| Compound | Symmetry | Case | expt. | Theory | Remark | Result |
|---|---|---|---|---|---|---|
| D022 tantalum trialuminide | - | - | - | vdW-DF3-opt1 | - | density of states within about 0.4 eV of the Fermi level 0.186 states/eV per atom |
| SrCuInSe$_3$ | P2$_1$/m, No. 11 | (010) face, thickness t = 6.1 Å | - | HISS+SOC | - | electron affinity 3.14 eV |
| Ca$_3$MgIn | Cmcm, No. 63 | (001) face, thickness t = 5.4 Å | - | PET-OMAD-S (machine-learned potential) | - | surface energy 0.51 J/m² |
| SnAl$_4$O$_7$ | Pmn2$_1$, No. 31 | Au incorporated on the Sn sublattice, substitution level 1/4 | - | PBE0 | - | theoretical widest gap near the Fermi level 3.021 eV; theoretical gap between filled and empty levels 2.077 eV; net spin moment of the cell 1 μB; largest spin moment on one atom 0.483 μB |
| LiScTi2O6 | Pmc21 | neutral Ti-on-Sc antisite, 40-atom cell | - | DD-r²SCANH | - | theoretical widest gap near the Fermi level 2.747 eV; theoretical gap between filled and empty levels 2.628 eV; net spin moment of the cell 1 μB; largest spin moment on one atom 0.885 μB |
| ordered MoS$_{1.5}$Se$_{0.5}$ | R3m, No. 160 | neutral Se vacancy (site 1 of 2), pure-element reservoirs, 36-atom supercell | - | r²SCAN+D3(BJ)+SOC | doubtful: it includes the strain energy of another functional's geometry | formation energy 2.75 eV |
| RbPS$_3$ | Immm, No. 71 | neutral S antisite on the P site, 40-atom supercell | - | r²SCAN+D3(BJ)-ATM | - | net spin moment of the cell 1 μB; largest spin moment on one atom 0.208 μB |
| CeN | Fm-3m | P substituting for N, 25% P | - | MS0 | - | density of states within about 0.4 eV of the Fermi level 0.955 states/eV per atom; spin polarisation near the Fermi level 71.83 %; largest spin moment on one atom 0.717 μB |
| Sc4FeAl3 | P4/mmm | - | - | mBEEF | - | density of states within about 0.4 eV of the Fermi level 0.321 states/eV per atom |
| cadmium(II) oxide (CdO) | P6$_3$/mmc, No. 194 | - | CdO (Fm-3m): optical gap 2.2 eV | HSE06 | - | theoretical band gap 1.11 eV |
| Ta6GaSb | Pm-3 | neutral Ta vacancy, 32-atom cell, from the pure elements | - | HSE06 | doubtful: it includes the strain energy of another functional's geometry | formation energy 2.25 eV |
| Cd$_4$LaGd$_3$Pd$_8$ | Pm$\bar{3}$m, No. 221 | - | - | r2SCAN | - | net magnetic moment 1.37 μB per atom |
| Rh$_5$AgIn$_4$ | P4/mmm, No. 123 | (101) face, thickness t = 12.5 Å | - | r²SCAN+D3(BJ)-ATM | - | density of states within about 0.2 eV of the Fermi level 0.491 states/eV per atom |
| Ti3In | - | (10-10) film, about 10 Å thick | - | HSE06 | doubtful: the cells may differ in a second way, such as a distortion that only some of them made, so their differences needn't come from the stated change | work function 4.23 eV |
| Ta$_3$Mo$_2$ | R$\bar{3}$m, No. 166 | Zr incorporated on the Ta sublattice (next to 7 Mo and 7 Ta), substitution level 1/21 | - | r2SCAN | - | density of states within about 0.4 eV of the Fermi level 0.759 states/eV per atom |
| HfTiNiSi$_2$ | I$\bar{4}$m2, No. 119 | (100) face, thickness t = 9.5 Å | - | optB86b-vdW | doubtful: it includes the strain energy of another functional's geometry | surface energy 1.90 J/m² |
| TiAgIn | - | slab model of the (11$\bar{2}$0) surface, thickness ~9 Å, Au replacing the outermost Ag atoms | - | r2SCAN | - | density of states within about 0.2 eV of the Fermi level 0.911 states/eV per atom |
| Ga$_2$AlNAs$_2$ | P3m1, No. 156 | - | - | MACE-MPA-0 (machine-learned potential) | - | shear modulus (Hill average) 21.81 GPa; Young's modulus (Hill average) 59.43 GPa; elastic constant C11 88.89 GPa; elastic constant C12 61.97 GPa; elastic constant C13 51.05 GPa; elastic constant C33 152.2 GPa |
| cubic Laves phase ScIr$_2$ | - | neutral Ir vacancy, 24-atom supercell | - | r2SCAN | - | density of states within about 0.4 eV of the Fermi level 0.749 states/eV per atom |
| Na4MoN2O2 | P-1 | Cl substituting for O (4-fold site), 1 in 8 | - | EV93 | doubtful | theoretical widest gap near the Fermi level 1.384 eV |
| FeCo5Au2N2 | I4/mmm | - | - | PBEsol | - | energy of mixing from Co3AuN and Fe3AuN in the Pm-3m structure -9.164 meV/atom |
| Ta$_3$V$_3$Rh$_2$ | R32, No. 155 | (10$\bar{1}$0) face, thickness t = 10.0 Å | - | HSE06 | - | theoretical band gap 0.00 eV |
| Y$_2$Pt$_4$InGa | P$\bar{3}$m1, No. 164 | (10$\bar{1}$0) face, thickness t = 3.8 Å | - | HISS+SOC | - | work function 3.70 eV |
| FeCo$_3$Pt$_4$Ni$_6$ | Pm, No. 6 | - | - | HSE06 | doubtful: it includes the strain energy of another functional's geometry | energy of mixing from Co2Pt2Ni3 and Fe2Pt2Ni3 in the R-3m structure -40.10 meV/atom |